{"formula": "amorphous 2:2:1 indium-gallium-zinc oxide", "case": "In atom (bonded to 6 O at 2.15 to 2.36 Å), pristine, quenched model 7", "xc": "r2SCAN with semicore states", "remark": "such values missed their lab check, which had only other elements; a learned potential made the glass", "¹¹⁵In quadrupolar coupling constant C_Q [MHz]": 107}